Computed values

Within r2SCAN, the La2SbO2(101) surface [I4/mmm] (3.8 Å thin film) (remark: doubtful: the cells may differ in a second way, such as a distortion that only some of them made, so their differences needn't come from the stated change) is found to have a density of states within about 0.2 eV of the Fermi energy of 0.437 states/eV per atom.

the IrRh2Zn(100) surface [I4/mmm] (3.8 Å thin film) was studied in optPBE-vdW, where its density of states within about 0.2 eV of the Fermi energy equals 1.247 states/eV per atom.

the Ti3CN2(100) surface [P4/nmm] (7.5 Å thin film) was studied in PBEsol, where its density of states within about 0.2 eV of the Fermi energy equals 0.415 states/eV per atom.

the UCuBi2(100) surface [P4/nmm] (9.0 Å thin film) was studied in PBEsol (remark: not the ground state), where its density of states within about 0.2 eV of the Fermi energy equals 2.182 states/eV per atom, its near-EF spin polarization equals 76.70 % and its maximum local spin moment equals 2.285 μ_B.

Within HSE06, the BaRuP(100) surface [P4/nmm] (4.0 Å thin film) (remark: doubtful) is found to have a density of states within about 0.2 eV of the Fermi energy of 0.801 states/eV per atom.

WPtNi2 [I-4m2] was studied in vdW-DF3-opt1, where its density of states within about 0.2 eV of the Fermi energy equals 0.672 states/eV per atom and its mean Fermi speed equals 3.126 10⁵ m/s.

tantalum ditelluride (TaTe2) [R3m] was studied in r2SCAN+rVV10, where its density of states within about 0.2 eV of the Fermi energy equals 0.858 states/eV per atom and its mean Fermi speed equals 2.771 10⁵ m/s.

the SrPtAs(11-20) surface [P-6m2] (4.3 Å thin film) was studied in r2SCAN+SOC (remark: doubtful), where its density of states within about 0.2 eV of the Fermi energy equals 0.682 states/eV per atom.

The (10-10) surface of YNiIn [P-62m] (6.4 Å film) was studied in EV93 (remark: doubtful), where its density of states within about 0.2 eV of the Fermi energy equals 1.088 states/eV per atom.

Within HSE06, the (110) surface of Ni4CuAl3 [P4/mmm] (4.1 Å film) (remark: doubtful) is found to have a density of states within about 0.2 eV of the Fermi energy of 0.357 states/eV per atom.

Within r2SCAN, the MnCu4S5(100) surface [I-4] (8.1 Å thin film) is found to have a density of states within about 0.2 eV of the Fermi energy of 0.484 states/eV per atom, a near-EF spin polarization of 35.37 % and a maximum local spin moment of 2.548 μ_B.

Within LDA, V7Mo2 [C2/m] is found to have a density of states within about 0.2 eV of the Fermi energy of 1.371 states/eV per atom.

A (110) film of Pd2AgSb (approximately 9 Å thick, indexed in the ordered unit cell, with Cu on the outermost Ag sites) was studied in PBEsol (remark: doubtful), where its density of states within about 0.2 eV of the Fermi energy equals 0.534 states/eV per atom.

Hf3Mo2Pd [Cmmm] was studied in HISS, where its density of states within about 0.2 eV of the Fermi energy equals 0.713 states/eV per atom.

the GdScSi(100) surface [I4/mmm] (8.3 Å thin film) was studied in HSE06, where its density of states within about 0.2 eV of the Fermi energy equals 0.402 states/eV per atom, its near-EF spin polarization equals 76.19 % and its maximum local spin moment equals 7.370 μ_B.

Within PBEsol, the VMn2Ga(110) surface [Fm-3m] (6.1 Å thin film) (remark: doubtful) is found to have a density of states within about 0.2 eV of the Fermi energy of 0.905 states/eV per atom, a near-EF spin polarization of -25.53 % and a maximum local spin moment of 2.453 μ_B.

Within optB88-vdW, the CaCuSn(10-10) surface [P-62m] (19.1 Å thin film) is found to have a density of states within about 0.2 eV of the Fermi energy of 0.505 states/eV per atom.

Within PBEsol, the Y2GeAs(010) surface [Cmcm] (11.1 Å thin film) is found to have a density of states within about 0.2 eV of the Fermi energy of 0.482 states/eV per atom.

A (110) film of HgTl (approximately 11 Å thick, with Li on the outermost Hg sites) was studied in HSE03 (remark: doubtful), where its density of states within about 0.2 eV of the Fermi energy equals 0.366 states/eV per atom.

Within HSE06, the Mg2LaSnGe(100) surface [I4mm] (8.8 Å thin film) is found to have a density of states within about 0.2 eV of the Fermi energy of 0.479 states/eV per atom.

Within HISS, the CoNiCu(110) surface [P4mm] (3.5 Å thin film) is found to have a density of states within about 0.2 eV of the Fermi energy of 0.129 states/eV per atom, a near-EF spin polarization of 52.13 % and a maximum local spin moment of 2.029 μ_B.

Within r2SCAN, Ir2CuAl4 [R-3m] is found to have a density of states within about 0.2 eV of the Fermi energy of 0.232 states/eV per atom.

Within MS-B86bl, the WNi3(0001) surface [P63/mmc] (8.4 Å thin film) is found to have a density of states within about 0.2 eV of the Fermi energy of 0.726 states/eV per atom.

Within LDA, the ScNi2Ge3(101) surface [I4/mmm] (7.7 Å thin film) is found to have a density of states within about 0.2 eV of the Fermi energy of 0.653 states/eV per atom.

Within PBEsol, a (11-20) film of WTi2VC4 (approximately 8 Å thick, with Nb on the outermost Ti sites) is found to have a density of states within about 0.2 eV of the Fermi energy of 0.506 states/eV per atom.

the RhNi3(100) surface [I4/mmm] (3.5 Å thin film) was studied in r2SCAN, where its density of states within about 0.2 eV of the Fermi energy equals 1.232 states/eV per atom, its near-EF spin polarization equals -75.74 % and its maximum local spin moment equals 1.055 μ_B.

A (100) film of Ti2NbC (~10 Å thick, indexed on the ordered crystal's axes) was studied in r2SCAN, where its density of states within about 0.2 eV of the Fermi energy equals 0.995 states/eV per atom.

A sheet of LaGeI [P-3m1] (thickness of 2 layers) was studied in HSE06+D3(BJ) (remark: doubtful), where its density of states within about 0.2 eV of the Fermi energy equals 0.259 states/eV per atom.

Within LDA, a (10-11) film of iron monostannide (FeSn) (slab thickness of about 8 Å) is found to have a density of states within about 0.2 eV of the Fermi energy of 1.106 states/eV per atom, a near-EF spin polarization of -31.97 % and a maximum local spin moment of 2.101 μ_B.

Within PBEsol, the Y3Zn2Al3(010) surface [Cmcm] (10.5 Å thin film) is found to have a density of states within about 0.2 eV of the Fermi energy of 0.578 states/eV per atom.

Within vdW-DF3-opt2, a sheet of Hf4ZrSTe9 [Cm] (1 layer) is found to have a density of states within about 0.2 eV of the Fermi energy of 0.211 states/eV per atom.

the BaCuSn(100) surface [P4/nmm] (4.7 Å thin film) was studied in r2SCAN (remark: doubtful), where its density of states within about 0.2 eV of the Fermi energy equals 0.468 states/eV per atom.